DFT results

Crystal	Space group	System	Theory	Remark	Atomic magnetic moment of cobalt [Bohr magnetons]	Atomic magnetic moment of manganese [Bohr magnetons]
Cu	Fm3̄m, #225	substitutional Co-Mn pair (both on Cu sites), 108-site supercell, r = 3.57 Å, lattice-site spacing 3.57 Å, 4 shared neighbours of the host, ↑↑ moments	r2SCAN	a lower filling of the d orbitals may be missing	1.87	3.93